| Compound | Space group | Method | Remark | Result |
|---|---|---|---|---|
| monoclinic Sr₂SnSbP | Cm | PET-OMat-S (machine-learned potential) | - | modulus of rigidity (Hill average) 14.99 GPa; E_VRH 39.07 GPa; maximum phonon frequency at Γ (simulation cell) 282.7 cm⁻¹; energy relative to the composition-weighted average of Sr₂SnSb₂ and Sr₂SnP₂ in their Cmc21 forms 24.50 meV/atom; Poisson's ratio (Hill) 0.303; longitudinal wave speed c_L in a polycrystal 3.374 km s⁻¹ |
| Y4ScAlO9 | P21/c | PBEsol | - | modulus of rigidity (Hill average) 56.87 GPa; E_VRH 148.0 GPa; maximum phonon frequency at Γ (simulation cell) 821.9 cm⁻¹; energy relative to the composition-weighted average of Y₄Al₂O₉ and Y₄Sc₂O₉ in their P21/c forms 17.34 meV/atom; Poisson's ratio (Hill) 0.301; longitudinal wave speed c_L in a polycrystal 6.635 km s⁻¹ |
| FePb2 | I4/mcm | SevenNet-l3i5 (machine-learned potential) | - | modulus of rigidity (Hill average) 10.36 GPa; E_VRH 29.76 GPa; c11 95.51 GPa; c12 62.74 GPa; c13 67.19 GPa; c33 114.1 GPa |
| MnAlSi | Pnma | PBEsol | - | modulus of rigidity (Hill average) 145.0 GPa; E_VRH 345.2 GPa; Poisson's ratio (Hill) 0.190; longitudinal wave speed c_L in a polycrystal 8.591 km s⁻¹; transverse acoustic velocity v_T in polycrystalline form 5.315 km s⁻¹ |
| monoclinic CsMgTlTe₂ | C2/m | PET-MAD-S 1.6+D3(BJ) (machine-learned potential) | - | modulus of rigidity (Hill average) 9.50 GPa; E_VRH 23.96 GPa; Poisson's ratio (Hill) 0.261; longitudinal wave speed c_L in a polycrystal 2.373 km s⁻¹; transverse acoustic velocity v_T in polycrystalline form 1.350 km s⁻¹; θ_D from the mean sound velocity 131.4 K |
| orthorhombic ScTiCo₄Ga₆ | Amm2 | MACE-MPA-0 (machine-learned potential) | - | modulus of rigidity (Hill average) 31.45 GPa; E_VRH 85.77 GPa; maximum phonon frequency at Γ (simulation cell) 262.3 cm⁻¹; energy relative to the composition-weighted average of ScCo₂Ga₃ and TiCo₂Ga₃ in their Cmcm forms 8.878 meV/atom; Poisson's ratio (Hill) 0.364; longitudinal wave speed c_L in a polycrystal 4.513 km s⁻¹ |
| triclinic AuCoF₆ | P1̄ | rVV10 | - | modulus of rigidity (Hill average) 14.39 GPa; E_VRH 37.17 GPa; highest spin moment of any atom 2.870 μ_B; Poisson's ratio (Hill) 0.291 |
| cubic ZnGaBi | F4̄3m | PBEsol | - | modulus of rigidity (Hill average) 22.12 GPa; E_VRH 58.37 GPa; c11 99.16 GPa; c12 31.19 GPa; c44 16.48 GPa; Poisson's ratio (Hill) 0.319 |
| tetragonal SnC₅Si₂ | I4̄ | SevenNet-0 (machine-learned potential) | - | modulus of rigidity (Hill average) 130.6 GPa; E_VRH 332.6 GPa; c11 345.1 GPa; c12 184.1 GPa; c13 193.7 GPa; c33 368.6 GPa |
| MgFe3O5 | Cmcm | PET-OMat-S (machine-learned potential) | not the ground state | modulus of rigidity (Hill average) 55.26 GPa; E_VRH 148.2 GPa; maximum phonon frequency at Γ (simulation cell) 620.3 cm⁻¹; Poisson's ratio (Hill) 0.341; longitudinal wave speed c_L in a polycrystal 6.863 km s⁻¹; transverse acoustic velocity v_T in polycrystalline form 3.376 km s⁻¹ |
| tetragonal Ba₂Mn₂Al₅In | I4/mmm | HSE06 | - | modulus of rigidity (Hill average) 51.63 GPa; E_VRH 125.5 GPa; maximum phonon frequency at Γ (simulation cell) 400.5 cm⁻¹; energy relative to the composition-weighted average of BaMnAl₃ and BaMnIn₃ in their Pm3̄m forms 69.91 meV/atom; Poisson's ratio (Hill) 0.215; longitudinal wave speed c_L in a polycrystal 5.431 km s⁻¹ |
| orthorhombic Hf₂Cu₂GeSiBiSb | I2₁2₁2₁ | PET-OMat-S (machine-learned potential) | - | modulus of rigidity (Hill average) 32.32 GPa; E_VRH 86.95 GPa; maximum phonon frequency at Γ (simulation cell) 283.6 cm⁻¹; energy relative to the composition-weighted average of Hf₂Cu₂GeSiSb₂ and Hf₂Cu₂GeSiBi₂ in their P4̄m2 forms 4.864 meV/atom; Poisson's ratio (Hill) 0.345; longitudinal wave speed c_L in a polycrystal 3.699 km s⁻¹ |
| TaZn3 | P63/mmc | PET-MAD-S 1.6 (machine-learned potential) | - | modulus of rigidity (Hill average) 49.18 GPa; E_VRH 131.4 GPa; c11 208.6 GPa; c12 109.6 GPa; c13 88.26 GPa; c33 212.4 GPa |
| monoclinic LaPdAuSn₂ | P2₁/m | PET-OMat-S (machine-learned potential) | - | modulus of rigidity (Hill average) 19.54 GPa; E_VRH 54.32 GPa; Poisson's ratio (Hill) 0.390; longitudinal wave speed c_L in a polycrystal 3.394 km s⁻¹; transverse acoustic velocity v_T in polycrystalline form 1.441 km s⁻¹; θ_D from the mean sound velocity 168.2 K |
| Ti4Cu2Al3Pt | Amm2 | EAM (force field) | - | modulus of rigidity (Hill average) 30.63 GPa; E_VRH 82.16 GPa; maximum phonon frequency at Γ (simulation cell) 295.3 cm⁻¹; energy relative to the composition-weighted average of Ti₂CuAl₂ and Ti₂CuPt₂ in their I4mm forms 24.05 meV/atom; Poisson's ratio (Hill) 0.341; longitudinal wave speed c_L in a polycrystal 4.524 km s⁻¹ |
| hexagonal Hf₅MoN₆ | P6̄2m | PET-OMat-S (machine-learned potential) | - | modulus of rigidity (Hill average) 145.4 GPa; E_VRH 367.9 GPa; c11 479.4 GPa; c12 142.3 GPa; c13 155.2 GPa; c33 487.7 GPa |